Q: What does optB88-vdW give for NbSeSI2 [P-1, #2]?
A: The m_e* is 1.21 m0.

Q: What does HSE06+D3(BJ) give for AtBr2Cl [Cmc21]?
A: The m_e* is 0.72 m0.